Computed values

compound & case & functional & ⟨d⟩ of the stretching bonds [Å] \\
\hline
(101) surface of α-cristobalite SiO₂ with 4.9 Q³ silanols/nm² & band of the O-H stretch of OH bonded to Al (2 modes per cell) at the reacting site before the step Al-O-H* + HfCl4 → Al-O-HfCl3* + HCl (earlier: AlMe3 monomer binds at O-H and loses Me as CH4, then H2O replaces the grafted group's Me with OH, releasing CH4 (twice)), cell area 1.6 nm² & GGA-PBEsol & 0.967 \\